Crystal, Case, Theory, Remark, Stable charge across the gap of monolayer WSe2 [e]
near-interface O dangling bond bonded to two Hf for a-HfO2 on 1L-WSe2, 1.1 Å into the amorphous HfO2 from interface 1, HSE06+D3(BJ), one site in one model; shallow levels aren't counted; a metastable neutral radical may be missing, -1
complex of added H and an O dangling bond (two Al nearest neighbors) in the vicinity of the a-Al2O3/single-layer WSe2 interface, 1.5 Å into the amorphous Al2O3 from interface 1, HSE06+D3(BJ), one site in one model; shallow levels aren't counted; a lower structure may be missing, 0.00